La7Y2 [P-62m] by r2SCAN meta-GGA → average volume per atom 37.1 Å³ per atom
La5InGe2 [I4/mcm, tetragonal] by r2SCAN meta-GGA → average volume per atom 31.9 Å³ per atom
RbCuBr3 [I4/mmm, tetragonal] by r2SCAN+rVV10 → average volume per atom 27.8 Å³ per atom
CeMg2Cu9 [P63/mmc] by r2SCAN meta-GGA → average volume per atom 14.5 Å³ per atom
Na3TlCl6 [C2, monoclinic] by r2SCAN+rVV10 → average volume per atom 25.4 Å³ per atom
Ca3PtAl3 [C2/m] by r2SCAN meta-GGA → average volume per atom 24.8 Å³ per atom
C20H11ClN2O2 [P-1, triclinic] by r2SCAN+rVV10 → average volume per atom 10.1 Å³ per atom
C14H18ClNO2 [P-1, triclinic] by r2SCAN+rVV10 → average volume per atom 9.1 Å³ per atom
LaAu2Zn2 [P4/nmm, tetragonal] by r2SCAN meta-GGA → average volume per atom 20.7 Å³ per atom
MgMnSnCl6 [P-31c, trigonal] by r2SCAN+U+rVV10 → average volume per atom 24.5 Å³ per atom
CrPd9Zn2 [P4/mmm, tetragonal] by r2SCAN meta-GGA → average volume per atom 14.6 Å³ per atom
Ca2Au15Sb2 [R-3m, rhombohedral] by r2SCAN meta-GGA → average volume per atom 20.3 Å³ per atom